DFT results

Task: estimate the ωB97X-D3(BJ) result for gaseous SbF4⁺ (singlet, cation of: antimony tetrafluoride).
Answer: Sb-F distance (center to ligand) 1.812 Å, smallest F-Sb-F angle 109 degrees and largest F-Sb-F angle 110 degrees

Q: What does PBE0-D3(BJ) give for gaseous SbF2?
A: The Sb-F distance (centre to ligand) is 1.904 Å, the intrinsic atomic orbital charge on the central Sb is 1.16 e and the Bader charge on the central Sb is 1.43 e.